Computed values

Within r2SCAN, a neutral vacant F site in trigonal CsF$_6$FeGa (space group P312, no. 149) (27-site supercell, all Δμ = 0 relative to the elemental phases) is found to have a formation energy of 5.17 eV.
A (10$\bar{1}$1) slab of rhombohedral AlGa$_2$La$_4$ (space group R$\bar{3}$m, no. 166) (8.8 Å slab) was studied in HSE06 (remark: doubtful: it includes the strain energy of another functional's geometry), where its surface energy equals 0.85 J/m².